DFT results

AlCa2F8 (space group C2/m) was studied in HSE06, where its minimum optical phonon frequency ω_min at the Γ point (imaginary modes negative) equals 93.46 cm^-1.